DFT results

r2SCAN predicts that Rb₂LiCrI₆ [P3̄m1] has a harmonic mean of the directional hole effective masses of 0.969 m_0 and a highest spin moment of any atom of 3.192 μB. PET-MAD-S 1.6 (machine-learned potential) gives a neutral Hg-on-Cd antisite defect (Hg(Cd)) in CdHgSeTe [R3m] (28-atom cell, from the pure elements) an energy of formation of 0.81 eV. r2SCAN predicts that neutral O at an interstitial site (Oᵢ) in Nb₄Cr₄CN₃ [Amm2] (24-atom cell, from the pure elements) has an energy of formation of 1.91 eV. HSE06 predicts that a neutral Mg-on-Zn antisite (site 1 of 2) in MgZnO2 [P-421m] (32-atom cell) has an average outward breathing displacement of the defect's nearest neighbours of -0.016 angstrom and a max. displacement of host atoms of 0.022 angstrom. LDA predicts that a Ge-for-P substitution (Ge(P)) (site 2 of 2) in ordered InP₀.₆As₀.₄ [C2/m] (1 in 9) (remark: doubtful: it includes the strain energy of another functional's geometry) has a substitutional energy of 0.63 eV. r²SCAN+SOC predicts that the (100) facet of ordered Sn₀.₈Ge₀.₂Te [I4] (14.7 Å film) has an E_vac − E_CBM of 3.78 eV. r²SCAN-L gives the (112̄0) facet of SnGe₄S₂Se₃ [R3m] (7.8 Å film) (remark: doubtful: the cells may differ in a second way, such as a distortion that only some of them made, so their differences needn't come from the stated change) an E_vac − E_CBM of 3.91 eV. PBEsol predicts that AgSn₄Sb₅ [I4/mmm] has a volume of 27.1 Å3/atom. r2SCAN gives a neutral Sb vacancy (site 3 of 5) in Al6AsSb5 [Cm] (48-atom cell) an average outward breathing displacement of the defect's nearest neighbours of -0.350 angstrom and a max. displacement of host atoms of 0.740 angstrom. r²SCAN+D3(BJ) gives the (010) facet of BeZnSe₂ [Pmc2₁] (13.2 Å film) a surface energy σ of 0.63 J/m². PBEsol predicts that Ti₂Cr₂CN₃ [R3̄m] has a lowest zone-center optical phonon frequency (negative if imaginary) of 108.0 cm^-1. WC gives the (112̄0) facet of ordered Cd₀.₄Zn₀.₆Se [R3m] (4.1 Å film) an E_vac − E_CBM of 3.49 eV.